* reaction Ru(C6H6)(chd)* → Ru(cyclo[CCHCHCHCHCH])(chd)* + H* on Ru(0001) precovered with 7.5 O per nm², 1.59 nm² cell, chd: 1,3-cyclohexadiene: harmonic transition-state theory on optB88-vdW//rev-vdW-DF2 (remark: the same calculation in rev-vdW-DF2 missed its lab check on clean surfaces' barriers; the barrier may be too high, as the path starts above the reactants' lowest state; may be too fast, as any rise to the separated fragments isn't counted) log10 of the forward rate constant in s⁻¹ at 200 °C 5.3, log10 of the forward rate constant in s⁻¹ at 300 °C 6.7, log10 of the forward rate constant in s⁻¹ at 400 °C 7.7
* elementary step AlHF2* + * → AlF2* + H* on Mo(110): harmonic transition-state theory on RPBE//rev-vdW-DF2 (remark: a bond is so stretched that an adsorbate may be little more than its pieces) log10 of the forward rate constant in s⁻¹ at 200 °C 13.0, log10 of the forward rate constant in s⁻¹ at 300 °C 13.1, log10 of the forward rate constant in s⁻¹ at 400 °C 13.1